When interstitial Mg in 4H-SiC (P63mc) (4H polytype, charge +2, no free-carrier scattering, 1e20 defects/cm³, averaged over directions) is calculated with HSE06 (partly with r²SCAN force constants) + T-matrix and Boltzmann transport (remark: the same calculation in r2SCAN missed its lab check on dopants that give free carriers; the defect's scattering is probably a little low; from a small supercell, whose images affect the defect strongly), the κ_L reduction at 300 K is 38 % and the 1/κ_defective − 1/κ_pristine at 300 K is 1.3 m K/kW.